Computed values

amorphous InGaZnO4, Zn atom (neighbours O at 1.92, 1.96 and 1.99 Å; H at 2.11 Å; nearest metal In at 2.79 Å; 2.11 Å from the defect) at an O vacancy holding one H (charge 0; as H on metal; the missing O was bonded to 1 In and 3 Zn; nearest metals In at 1.6 Å, Zn at 2.2 Å, Zn at 2.3 Å, Zn at 3.0 Å and In at 3.2 Å) by LAK on r2SCAN geometries (remark: a learned potential made the glass; it may ionize in a larger cell; this form is never the stable one in HSE06) → s-projected atomic spin population (PAW sphere) 0.031 electrons, p component of the local spin magnetization in the PAW sphere 0.034 electrons, spin-up minus spin-down d occupation in the atom's PAW sphere 0.012 electrons